Calculated properties

amorphous Ga-Zn oxide (Ga:Zn = 1:2), Ga atom (with a share of the trapped electrons; neighbours O at 1.88, 1.88 and 1.96 Å; nearest metal Zn at 2.37 Å; 1.71 Å from the defect) at an O vacancy (charge 0; the missing O was bonded to 1 Ga and 3 Zn; nearest metals Zn at 1.4 Å, Ga at 1.7 Å, Zn at 2.5 Å, Zn at 2.7 Å and Zn at 2.8 Å) by r²SCAN ΔSCF (remark: not checked against measurements; a learned potential made the glass) -> ΔBE(Ga 2p) relative to the Ga mean in the defect-free film -0.56 eV
surface reaction HI(a) → H(a) + I(a) over Si-terminated NbSi$_2$(10-12) precovered by Si at 9.8 per nm², slab area 1.53 × 10⁻¹⁴ cm² per cell by rev-vdW-DF2 (remark: not checked against measurements; an adsorbed state may be short-lived) -> ΔE$_{rxn}$ (species adsorbed separately) -1.62 eV
CO adsorption on GaN(10-10) bearing Ga–NH$_2$ and N–H terminations, one per top atom, not dissociated, surface concentration 1.01E14 cm-2 by r²SCAN+rVV10 (remark: not checked against measurements; at best metastable, as a reacted form is lower in r2SCAN+rVV10) -> electronic adsorption energy ΔE$_{ads}$, exothermic negative -0.20 eV
amorphous In-Ga-Zn-O (In:Ga:Zn = 2:1:1), O atom (neighbours Ga at 1.89 Å (which has 3 O), Zn at 1.98 Å (4 O), In at 2.09 Å (5 O); 2.6 Å from the defect) at an O vacancy (charge 0; the missing O was bonded to 2 In and 1 Ga; nearest metals Ga at 1.6 Å, In at 1.7 Å, In at 2.2 Å, Zn at 3.8 Å and In at 3.9 Å), 1 eV broadening, energies calibrated against the measured ZnO peak by LAK with a full core hole on r²SCAN geometries (remark: such values missed their lab check; a learned potential made the glass) -> X-ray absorption onset E$_{onset}$ at the O K edge (0.25 Mb criterion) 530.92 eV, intensity-weighted mean energy of the O K-edge absorption (528–548 eV) 538.36 eV, oxygen K-edge absorption peak energy (1st of 4 peaks) 533.2 eV, E$_{peak}$ (O K-edge XAS, 2nd of 4 peaks) 535.6 eV, energy of the 3rd of 4 absorption maxima at the oxygen K edge 537.7 eV, X-ray absorption peak energy E$_p$ (O K edge, 4th of 4 peaks) 541.5 eV
elementary step HfH(NH$_2$)* → HfH* + NH$_2$* on HfN(100) with mixed Hf/N termination by harmonic transition-state theory on r²SCAN+rVV10//rev-vdW-DF2 (remark: the same calculation in rev-vdW-DF2 missed its lab check on barriers) -> log10(k$_f$/s⁻¹) at 200 °C -2.4, log10(k$_f$/s⁻¹) at 300 °C 0.2, log10(k$_f$/s⁻¹) at 400 °C 2.1, base-10 logarithm of the per-site reverse rate constant in s⁻¹ at 300 °C and unit coverages 11.4
near-interface oxygen vacancy in a-HfO$_2$/a-Al$_2$O$_3$, a-Al$_2$O$_3$ side, 3.0 Å from interface 1, site with 3 Al nearest neighbors by DFT (r2SCAN) (remark: one site in one model; shallow levels aren't counted; a lower structure may be missing) -> q(E$_F$ = E$_{VBM}$), a-HfO$_2$ 2 e, stable charge state at the CBM of amorphous HfO$_2$ 0.00 e
gallium zinc oxide (amorphous, 5 Ga per 1 Zn), O atom (bonded to 3 Ga at 1.84 to 1.92 Å), undefected host, quenched structure no. 6 by HSE06 on r²SCAN geometries (remark: such values missed their lab check; a learned potential made the glass) -> C_Q (e²qQ/h) of ¹⁷O 6.85 MHz
an extra He atom in amorphous W2N, in one cell, at the most stable site, with nearby atoms N 2.17, N 2.31, N 2.31, N 2.42, W 2.69, W 2.87, W 2.93, W 2.96, W 3.02, W 3.05, W 3.06, W 3.11 Å away by DFT (r2SCAN) (remark: a learned potential made the glass) -> AIM charge of He -0.05 e, approximate partial atomic volume of helium 2.3 Å^3, largest shift in a host atom's position (one nitrogen atom) 0.17 angstrom
Al on the Co site at the coincidence interface between B20 CoSi(001) and Ti-terminated TiN(111), interfacial solute density of one atom per 1.15 nm², 6:15 surface cells in coincidence at 0°, TiN side strained by 1.5% and -2.4% by RPBE (remark: the same calculation in r2SCAN missed its lab check; an idealized interface, with no sites tried inside the TiN; the interface was relaxed in a higher electronic state; the conductor would break within itself first) -> free-surface minus interface segregation energy per solute atom (Rice-Wang, negative = embrittling), with the solute on the TiN fracture surface 1.03 eV
a regular Si-O bond near the interface of SiO2 on Si0.75Ge0.25(001) strained to Si, 0.8 Å into the amorphous SiO2 from interface 1, total charge 0, reaction: Si-O + H2O → Si-OH + H-O by DFT (r2SCAN) (remark: one path at one site in one model; the bonds that change differ from those named; only H's modes are counted, with one too many at the saddle; not checked against measurements) -> zero-point energy correction to the forward activation energy, with hydrogen -0.077 eV, zero-point vibrational energy (ZPVE) correction to the forward barrier height, deuterium case -0.054 eV, ZPE correction to the reverse activation energy (H) -0.070 eV, ΔE$_{ZPE}$,rev (D) -0.049 eV, zero-point energy contribution to ΔE of reaction, with hydrogen -0.007 eV, ZPE correction to the reaction energy (D) -0.005 eV
Si$_2$W (#139), vacancy-mediated migration of Be, substitutional on the Si site, paired with V_Si by PBEsol on r²SCAN geometries (remark: the same calculation in r2SCAN missed its lab check; may not be converged with the cell's size) -> diffusion activation energy at constant vacancy concentration 1.05 eV
low-cristobalite SiO$_2$(101) (single-silanol coverage: 4.9 nm⁻²), band of the Si-O stretch of O bonded to Mo and Si (mixed with the Si-O stretch of OH bonded to Si; Mo-O stretch of O bonded to Mo and Si; one mode per cell) at the reacting site after the step O-MoCl4* + N2H4 → O-MoCl3(NHNH2)* + HCl (earlier: MoCl5 binds at O-H and loses Cl as HCl), computational cell 1.6 nm² in area by r²SCAN+rVV10 (remark: the product may have lower forms) -> mean bond length ⟨r⟩ of the stretching bonds 1.630 angstrom, k$_∥$ (Cartesian, interatomic, along the bond) 21.2 eV/Å², relative weight of the specified vibration in the band 41 %
Rh (Fm-3m), Ti-N pair (Ti on Rh's site and interstitial N), 108-site supercell by PBEsol on rescaled r²SCAN geometries (remark: not checked against measurements; the interaction reaches far, so further shells and periodic images may matter) -> E$_{bind}$ for the most energetically favourable geometry found (positive if bound) 0.406 eV
monoclinic O$_2$Zr, Nb–Hf defect pair (Nb$_{\mathrm{Zr}}$–Hf$_{\mathrm{Zr}}$), charge -1, spin 1, about C1 symmetry, nucleus: O with 3 Zr at 2.14 to 2.22 Å and 1 Nb at 2.27 Å, 2.27 Å from the atom with the most spin by hybrid DFT (HSE06) -> net p-electron spin within the atom's projector augmented-wave sphere 0.005 electrons
reaction Ni(CH2CHCH2)2* → Ni(CH2CHCH2)* + CH2CHCH2* on Ni-terminated δ-Ni2Si(100) (axes b < a < c) precovered with 13.4 Si per nm², slab area 1.05 × 10⁻¹⁴ cm² per cell by r²SCAN+rVV10//rev-vdW-DF2 (remark: the same calculation in rev-vdW-DF2 missed its lab check on clean surfaces' barriers; the surface itself rearranges; the clean surface was searched harder than the layer; it binds differently on the clean surface) -> ΔΔE_TS (covered − clean, each vs. gas phase) 0.01 eV
4H-SiC(000-1), with one H on each top C atom, etch step (*Si)2CH2 → the surface without it + CH2(g) (CH2 leaving; once the site has reacted with 1 H2), 0.98 nm² cell by r²SCAN+rVV10 (remark: on the hexagonally stacked one of this polytype's two terraces) -> zero-point energy correction to the reaction energy, products separated -0.29 eV
(CH3)2NNH2* → N(CH3)2* + NH2* on NH/Ir(111) (NH precoverage = 7.8 nm⁻²), 1.03 nm² surface supercell by harmonic transition-state theory on rev-vdW-DF2 (remark: this method missed its lab check on clean surfaces' barriers; the layer has a lower arrangement that the search missed; any barrier to entering the layer is left out; may be too fast, as any rise to the separated fragments isn't counted) -> log10 of the reactive sticking coefficient at 300 °C, neglecting site blocking by the layer -5.4
splitting of W(CH$_3$)(CH)* into co-products W(CH)* and CH$_3$* on the (110) face of tungsten by harmonic transition-state theory on r²SCAN+rVV10//rev-vdW-DF2 (remark: the same calculation in rev-vdW-DF2 missed its lab check on barriers) -> log10(k$_f$/s⁻¹) at 200 °C 5.5, log10(k$_f$/s⁻¹) at 300 °C 6.8, log10(k$_f$/s⁻¹) at 400 °C 7.6, base-10 logarithm of the per-site reverse rate constant in s⁻¹ at 300 °C and unit coverages 7.6
indium zinc oxide (amorphous, 1 In per 5 Zn), O atom (bonded to 4 Zn; 2.47 Å from the defect) at an O vacancy with one H 2.2 Å away (charge -1; as H on metal; the missing O was bonded to 4 Zn; the metals nearest to the vacant site are Zn at 1.6 Å, Zn at 1.6 Å, Zn at 1.9 Å, Zn at 2.3 Å and Zn at 3.4 Å) by LAK on r²SCAN geometries (remark: such values missed their lab check; a learned potential made the glass; it may ionize in a larger cell; metals trap two of the electrons, and in HSE06 such forms are almost never as stable as charge +1) -> C_Q (e²qQ/h) of ¹⁷O 1.75 MHz
GaN in the flat-layer P6_3/mmc-type hexagonal structure (planarity imposed), with Zn on 16.7% and Zr on 16.7% of cation sites, on a wurtzite-phase (0001) template at +2% epitaxial strain, single quasirandom Ga$_{32}$Zn$_8$Zr$_8$N$_{48}$ supercell by r²SCAN+rVV10 -> average Bader charge of Ga 1.68 e, average Bader charge of Zn 1.12 e, average Bader charge of Zr 2.31 e, average Bader charge of N -1.69 e
monoclinic P21/c HfO$_2$ with 3.12% Mg substitution on the cation sublattice and, on the O sublattice, 1.56% charge-compensating plus 1.56% uncompensated vacancies, unstressed, disorder represented by a single Hf$_{31}$MgO$_{62}$ quasirandom cell by DFT (r2SCAN) (remark: not checked against measurements) -> shortest pseudocubic lattice parameter 5.115 angstrom, b$_{pc}$ (a$_{pc}$ ≤ b$_{pc}$ ≤ c$_{pc}$) 5.170 angstrom, largest pseudocubic lattice parameter 5.287 angstrom
HfO2/SiO2 on Si(110), Hf atom (bonded to 6 O at 1.86 to 2.57 Å; 2.5 Å from the defect's centre; 2.2 Å into the amorphous HfO2 from the SiO2/HfO2 interface nearest the channel's lower face) at interstitial H (charge +1; 1.2 Å into the amorphous HfO2 from the SiO2/HfO2 interface nearest the channel's lower face) in a stack by PBEsol ΔSCF on HSE06 geometries (remark: atoms' shifts narrowly missed their lab check; one small model of the interface; a final state kept from drawing electrons into an empty level; the frozen core made Hf's shifts 21% too large in test molecules) -> Hf 4f binding energy shift relative to the average inside the defect-free amorphous HfO$_2$ 0.13 eV, initial-state (IS) core-level shift ΔE$_{IS}$ of Hf 4f, with the mean binding energy inside the defect-free amorphous HfO$_2$ taken as zero 0.05 eV, screening contribution to the Hf 4f binding-energy shift with respect to the average inside the a-HfO$_2$ without the defect 0.08 eV
gas-phase dissociative electron attachment e⁻ + nacnac → CH3NC(CH3)CHCCH3⁻ + NMe, parent molecule: the neutral radical of the N,N'-dimethyl-2,4-pentanediiminato ligand by CCSD(T)//ωB97X-D3(BJ) (remark: not checked against measurements) -> reaction threshold energy from thermochemistry at 0 K 2.84 eV
Al$_2$Cu (#140), Mn_Cu + O_i defect complex, θ phase, supercell of 96 sites, pair separation 3.12 Å, 2 common host neighbours, O coordinated by 4 Al by DFT (r2SCAN) -> closest O-Al contact 1.91 angstrom
Sb_6 on NH-terminated TiN(111), NH filling every site of the next N layer, lowest-energy structure found, unreacted with the surface by DFT-PBEsol (remark: the same calculation in r2SCAN+rVV10 missed its lab check; an idealized termination) -> energy to split into supported clusters of 3 and 3 atoms 2.07 eV
pristine (110) face of NiAl, ordered monolayer of the phosphonic acid C12H27O3P (R-PO(OH)2 → RPO3* + H2, R = dodecyl), 4.33 molecules per square nanometre, with 1 in the computational cell by rev-vdW-DF2 (remark: this kind of calculation missed its lab check; such tilts were far too large) -> chain tilt angle from the surface normal 40 degrees
solid Mg(thf)(C5H5)2, C2/c molecular crystal with 2 formula units in the primitive unit cell by rev-vdW-DF2 -> average Mg-O bond distance 2.088 angstrom, average Mg-C bond distance 2.436 angstrom, intermolecular d$_{min}$(C···H) 2.62 angstrom, shortest intermolecular hydrogen–hydrogen contact distance 2.22 angstrom, shortest intermolecular carbon–carbon contact distance 3.51 angstrom
one N2 molecule on free-standing graphene with a six-atom hole (one ring), at the transition state for passing through by rev-vdW-DF2 on r²SCAN+rVV10 geometries (remark: a lower path may be missing; the gas bonds to the opening on its way, and may stay there; the molecule can also react with the sheet) -> m$_{opp}$,max within the PAW sphere 0.53 μB, m$_{max}$ in the PAW sphere 0.53 μB
an O vacancy with added 2 H near the interface of Al2O3 on GaN(0001), 0.8 Å into the amorphous Al2O3 from interface 1, the Ga face, (0001), of GaN against Al2O3 by DFT (r2SCAN) (remark: one site in one model; the same calculation in HSE06 missed its lab check) -> energy of the +2/0 transition level relative to the valence-band edge of GaN 1.66 eV
Be-Sn codoped zincblende GaN with 8.33% and 8.33% of the cations replaced, respectively, unstressed, disorder represented by a single Ga$_{40}$Be$_4$Sn$_4$N$_{48}$ quasirandom cell by HSE06 on r²SCAN+rVV10 geometries (remark: not checked against measurements) -> valence-band-edge shift from the wurtzite phase, referenced to the anions -0.10 eV, ΔCBM vs. wurtzite, anion alignment -0.05 eV
surface reaction TiBr$_4$(a) → TiBr$_3$(a) + Br(a) on the Al termination of Al$_3$Ti(110) in the presence of 17.1 preadsorbed Al atoms per nm², slab area 1.4 × 10⁻¹⁴ cm² per cell by optB88-vdW//rev-vdW-DF2 (remark: the same calculation in rev-vdW-DF2 missed its lab check on clean surfaces' barriers; DFT didn't follow the whole path) -> E$_{TS}$ − E$_{IS}$, with the adsorbed reactant as initial state 0.05 eV, saddle-point energy with respect to the gaseous reactant -0.75 eV
gallium zinc oxide (amorphous, 1 Ga per 5 Zn), O atom (bonded to 4 Zn; 3.06 Å from the defect) at an O vacancy (charge +2; the missing O was bonded to 2 Ga and 1 Zn; nearest metals Zn at 2.3 Å, Ga at 2.9 Å, Ga at 2.9 Å, Zn at 3.0 Å and Zn at 3.2 Å) by DFT (r2SCAN) (remark: such values missed their lab check; a learned potential made the glass; includes a lasting rearrangement of the glass) -> C_Q (e²qQ/h) of ¹⁷O 2.48 MHz, asymmetry parameter η of the electric field gradient tensor 0.71